Computed values

## O vacancy filled by one H in amorphous Al-Sn-Zn oxide, Al:Sn:Zn atomic ratio 1:2:4, averaged over sites
HSE06 results
remark: a learned potential made the glass; not checked against measurements; the RPA puts such levels lower in energy; some of its traps are shallow in r2SCAN, and may ionise in a larger cell; at some sites another trap is over 1 eV lower
charge-state transition level (-1/+1) under the CBM: -0.43 eV
E_C − ε(+1/-1) after any downhill hop in each charge state: -0.46 eV

## amorphous SiO2 with 4.1 OH per nm², reaction O-H* + O-SnMe3* → (O)2SnMe2* + CH4 (later ligand exchange; following O-H* + SnMe4 → O-SnMe3* + CH4; the grafted Sn is bonded to one O of the surface), 1.45 nm² cell
RPBE//r²SCAN+rVV10 results
remark: r2SCAN+rVV10 missed its lab check on barriers; may be largely strain; one patch of a glass that a learned potential made
barrier height ΔE‡: 1.79 eV
reverse activation barrier E_a,r with respect to the adsorbed products: 1.94 eV

## Ta2AlC in P6_3/mmc, Hf replacing Al (HfAl)
optB86b-vdW on r²SCAN geometries results
remark: not checked against measurements
defect formation energy of dissolved Hf, chemical potentials fixed by bulk Hf and bulk Al: 0.78 eV

## additional N atom in a-Ru80P20, in one cell, at the highest saddle of the easiest endless path, with nearby atoms Ru 1.92, Ru 1.92, Ru 1.99, Ru 2.31, Ru 2.45 Å away, without zero-point energy
r2SCAN results
remark: not checked against measurements; for H in metallic glasses such barriers are mostly above the measured ones; a learned potential made the glass
E_a,perm (per atom, vs. N2 gas): 1.72 eV
energy barrier to diffusion E_diff: 1.10 eV

## reaction O2* → 2 O* on Rh(111) precovered with 1.3 hfac per nm², 1.57 nm² cell, hfac: hexafluoroacetylacetonate
rev-vdW-DF2 results
remark: this method missed its lab check on clean surfaces' barriers
forward barrier E_a,fwd, referenced to the adsorbed reactant: 0.13 eV
reverse reaction barrier with respect to separately adsorbed products: 2.75 eV

## amorphous oxide with a metal composition of In:Ga:Zn = 2:1:1, O atom (bonded to 2 In and 1 Ga; 3.75 Å from the defect) at an O vacancy holding one H (charge -1; as H on metal; the missing O was bonded to 2 In and 1 Ga; nearest metals In at 2.0 Å, In at 2.1 Å, Ga at 2.1 Å, Zn at 2.7 Å and Zn at 3.2 Å)
r2SCAN results
remark: such values missed their lab check; a learned potential made the glass; it may ionize in a larger cell; metals trap two of the electrons, and in HSE06 such forms are almost never as stable as charge +1
¹⁷O quadrupole coupling C_Q (eQV_zz/h): 5.04 MHz
EFG tensor asymmetry: 0.61

## antipolar orthorhombic (Pbca) HfO2 doped with 12.5 cat.% La, charge-compensated by oxygen vacancies on 3.12% of the O sites, epitaxially strained to the (001) plane of the polar phase at +2% biaxial strain, in its own lowest-energy orientation, single Hf28La4O62 SQS
r²SCAN+rVV10 results
effective coordination number of lanthanum: 7.0
mean interatomic distance from La to its bonded neighbors: 2.434 angstrom
effective coordination number of hafnium: 6.5
mean interatomic distance from Hf to its bonded neighbors: 2.137 angstrom
effective coordination number of oxygen: 3.2
mean interatomic distance from O to its bonded neighbors: 2.148 angstrom

## Au on Ti's site in amorphous Ti38B25N37, mean over sites
RPBE on r²SCAN geometries results
remark: not checked against measurements; a learned potential made the glass; only 2 sites gave a value; sites were chosen for an easy hop of the host's atom
jump barrier into an adjacent titanium vacancy: 0.68 eV

## wurtzite AlN with Mg on 12.5% of the cation sites and Ge on 12.5% of the cation sites, stress-free, one quasi-random Al36Mg6Ge6N48 cell, uniform polarization reversal through the layered hexagonal structure
LDA results
remark: not checked against measurements
polarisation switching barrier: 201.6 meV per formula unit
ΔE(reversed − initial), same dopant site occupancy: -3.5 meV per formula unit
P_sp (half the switching charge along c): 134.3 μC/cm²

## substitutional La on the Mo site in freestanding 2H-MoTe2 monolayer
HSE06 results
remark: such values missed their lab check
charge-state transition level (-2/-1) referenced to the VBM: 1.34 eV
charge-state transition level (-2/-1) under the CBM: 0.23 eV
ε(-1/-2) vs. vacuum: -3.88 eV

## hexafluorobutadiene adsorbed on a free monolayer of WS2, molecularly adsorbed at 0.72 per nm²
HSE06-D3//r²SCAN+rVV10 results
remark: not checked against measurements
energy of adsorption, negative when adsorption is favorable: -0.51 eV

## hydroxylated α-Al2O3(1-102), with 4.1 terminal OH and 4.1 bridging OH per nm², after adsorbing 0.8 HF per nm², reaction HF(g) → HF(surface, split or whole), 1.22 nm² slab cell
HSE06//r²SCAN+rVV10 results
remark: not checked against measurements; the starting surface has a lower form
average reaction energy from zero to this coverage: -2.30 eV

## reaction of SiCl3F with HCl to form SiCl4 and HF in the gas phase
ωB97X-D3(BJ) results
entropy of the singlet transition state relative to the separated reactants at 298 K and 1 bar: -139.1 J/(mol K)
vibrational zero-point component of Δ‡H on the singlet PES referenced to the separated reactants: -0.6 kJ/mol

## zincblende indium phosphide, Cu replacing In (CuIn), charge -2, atom: P with 1 Cu at 2.30 Å and 3 In at 2.53 to 2.54 Å, 2.3 Å from the defect
r2SCAN results
net Bader charge on P in the ground state: -0.74 e
P Bader charge variation ΔQ with respect to the perfect lattice: 0.10 e

## wurtzite gallium nitride in P6_3mc, vacancy–Be complex (VGa–BeGa), q = -2, S = 1, approximate C1 symmetry
DD-PBE0 on HSE06 geometries results
N↑ − N↓ summed over all Be atoms: 0.00 electrons
N↑ − N↓ summed over all Ga atoms: -0.01 electrons
N↑ − N↓ summed over all N atoms: 2.02 electrons

## F on O's site in amorphous In2O3, at an O site originally bonded to In at 2.12 Å, In at 2.13 Å, In at 2.26 Å, In at 2.36 Å
r2SCAN results
remark: a learned potential made the glass; not checked against measurements; one site in one model
Fermi level, counted upwards from the conduction band minimum, at which the ion takes two electrons and parts into a neutral O vacancy and a distant ion (charge +1): 0.89 eV

## aqueous cleavage of the Si-Si bond of SiF-Si at a corner of a ten-atom cage cut from silicon and capped with H, as on a (111) face (a cluster model of silicon) by HF with H3O⁺, explicit solvation by 3 extra waters, 1 molar etchant in preassociated form, associative channel
r²SCAN-D4/SMD//B3LYP-D4 results
remark: this method missed its lab check
activation free energy at 25 °C (largest rise from the reactants or any earlier minimum): 127.4 kJ/mol
log10(k_Eyring/s⁻¹) per bond at 25 °C with 1 mol/L pre-associated etchant: -9.5

## hafnon (hafnium silicate), Mn replacing Hf (MnHf), charge 0, spin 3/2, about C2v symmetry, nucleus: Mn with 6 O at 1.91 to 2.11 Å, part of the defect and with the most spin
r²SCAN on HSE06 geometries results
Voronoi spin population of the atom: 2.972 electrons

## solid La(hmds)(C5Me5)2, molecular solid, space group: P-3, formula units per primitive cell: 6
rev-vdW-DF2 results
remark: this method missed its lab check on differences between like compounds; this functional's sublimation energies depend on the pseudopotentials
static-lattice sublimation energy: 150.2 kJ/mol
molar enthalpy of sublimation at T = 298 K, taken as the electronic sublimation energy minus 2RT: 145.2 kJ/mol
cohesive energy of the crystal relative to unrelaxed molecules: 157.9 kJ/mol
monomer relaxation energy E(optimized) − E(crystal geometry): -7.7 kJ/mol

## carbon substituting for oxygen near the interface of amorphous Al2O3 on amorphous InGaZnO4, 0.1 Å deep in a-InGaZnO4, measured from interface 2
TASK results
remark: one site in one model; a metastable level in HSE06; the glass itself may hold the carrier; includes a wider rearrangement of the stack; an unsure charge correction; its depth differs with its charge; the same calculation in HSE06 missed its lab check
+3/+2 CTL referenced to the VBM of amorphous InGaZnO4: 2.03 eV

## amorphous InGaZnO4 with 6.9 OH per nm², band of the antisymmetric deformation of CH3 bonded to Ga (4 modes per cell) at the reacting site before the step O-GaMe2* + H2O → O-GaMe(OH)* + CH4 (earlier: GaMe3 binds at O-H and loses Me as CH4), 1.2 nm² cell
r²SCAN+rVV10 results
remark: such values missed their lab check in r2SCAN+rVV10; one small patch, and a learned potential made the glass
harmonic frequency ω of the band's lowest-frequency mode: 1437 cm^-1
position of the band's highest-lying mode in the harmonic approximation: 1448 cm^-1

## PDMAT/bare Pt(111), molecularly adsorbed at 0.94 per nm²
rev-vdW-DF2 results
remark: partly dissociated, with a bond stretched by over 18%
shortest bond from adsorbate Ta to surface Pt: 2.70 angstrom

## fully strained Al0.25Ga0.75N epilayer on GaN(0001), N atom (bonded to 3 Ga at 1.87 to 2.02 Å and 1 Al at 1.91 Å; 3.2 Å from the defect's centre; 1.0 Å into the Al0.25Ga0.75N from the interface at the Ga face (0001) of GaN) at an N vacancy (charge +3; 1.0 Å into the Al0.25Ga0.75N from the interface at the Ga face (0001) of GaN) in a stack
PBEsol ΔSCF on HSE06 geometries results
remark: atoms' shifts narrowly missed their lab check; one small model of the interface; the alloy is an ordered stand-in; includes this model's interface dipole
N 1s BE shift (reference: mean line position inside defect-free GaN): 1.13 eV
N 1s ΔBE (initial-state part, ref. mean BE inside GaN without the defect): 1.14 eV
final-state shift ΔE_fin(N 1s) relative to the defect-free GaN interior mean: -0.01 eV

## amorphous oxide with a metal composition of In:Ga:Zn = 3:2:1, O atom (bonded to 3 In and 1 Ga at 1.86 to 2.38 Å), melt-quench model no. 5, without defects
LAK on r²SCAN geometries results
remark: such values missed their lab check; a learned potential made the glass
¹⁷O quadrupole coupling C_Q (eQV_zz/h): 3.55 MHz

## bilayer of GaSe-type GaInTe2 (Te-Ga-In-Te from the bottom) in AbbA CaaC stacking, stacking written from the bottom layer up, anion sites capitalized
rev-vdW-DF2 with spin-orbit coupling results
remark: not checked against measurements
highest valence-band energy minus the top-side vacuum energy, at 0.12 of the way from the Γ point to the K point: -5.105 eV
layer-projected weight of the valence band maximum (VBM) on layer 1 from the bottom: 42 %
layer-projected weight of the valence band maximum (VBM) on layer 2 from the bottom: 58 %
E_C(Γ) − E_vac,top: -4.432 eV
wavefunction weight on layer 1 from the bottom at the conduction band edge E_c: 52 %
wavefunction weight on layer 2 from the bottom at the conduction band edge E_c: 48 %

## first transition state for Ti–O bond cleavage in TiF3-OTi(OH)3 (TiO2 cluster model) by H3PO4 in water, 3 further explicit waters, etchant at 1 mol/L, a path on which the metal first binds the new group; at this point: Ti-O forms
ωB97M-V/SMD//B3LYP-D4 results
Wiberg bond index (WBI) for the Ti-O bond to the departing group: 0.97
IAO-derived charge of the titanium center: 1.64 e
leaving-oxygen IAO charge: -0.69 e
Wiberg index of the developing Ti···O bond: 0.06

## Zn(C2H5)2 on Mo(110) with 3.6 preadsorbed N(CH3)2 per nm², slab cell with a surface area of 1.12 nm²
rev-vdW-DF2 results
remark: the layer rearranges into a higher form than its reference, and a lower one may exist; an adsorbed state may be short-lived
shortest Zn–Mo bond length between adsorbate and surface: 2.63 angstrom
shortest C–Mo bond length between adsorbate and surface: 2.49 angstrom
max. Zn-C bond length (adsorbate): 2.10 angstrom
intra-adsorbate C–C bond length: 1.53 angstrom

## borosilicate glass with four B to 15 Si (modelled as Si30B8O72), reaction B-O + HCl → B-Cl + H-O of one molecule with one B-O bond, at one 1.37 Å bond picked as typical, with the attacked B bonded to 3 O, and the leaving O to 1 B and 1 Si at an angle of 131° to the bond
r²SCAN on r²SCAN+rVV10 geometries results
remark: not checked against measurements; the glass is a bond-switching model
pre-reactive complex energy relative to the separated reactants (free molecule and empty glass): 0.06 eV

## monolayer MoS2, with one top S in 16 missing, reaction WF6 → WF5* + F* (dissociative adsorption), in-plane supercell area 1.40 nm²
r²SCAN+rVV10 results
remark: the saddle covers only part of the step
change in activation energy on including ZPE, with the adsorbed state as the initial state: -0.03 eV
change in the transition-state energy on including ZPE, versus separated reactants: -0.03 eV

## an extra La atom in amorphous Ru37Ta37N26, relaxed from the largest voids, mean over sites
RPBE on r²SCAN geometries results
remark: the same calculation in r2SCAN missed its lab check; a learned potential made the glass; other atoms move most in some hops; single hops understate the barrier to diffusion
lowest barrier for a single hop: 2.61 eV
solution energy at the easiest hop's saddle against bulk La: 3.09 eV

## layered hexagonal (held flat) AlN with In on 16.7% of the cation sites and La on 16.7% of the cation sites, stress-free, one quasi-random Al32In8La8N48 cell
LDA results
remark: the same calculation in HSE06 missed its lab check
computed bandgap energy (counting any defect levels): 1.43 eV

## orthorhombic Pmc2₁ MgZnO2 with Mo at 2.6×10²¹ cm⁻³ on 12.5% of Mg sites, ordered alloy, periodic array of neutral dopants, at the undoped r2SCAN lattice, site symmetry 1, no spin-orbit coupling
TASK on r²SCAN geometries results
remark: not checked against measurements; the host is distorted throughout the cell; another form is close in energy, and other methods may prefer it; one dopant per cell can't show mixed charge states
no. of free carriers per dopant (host conduction or valence band): 0.00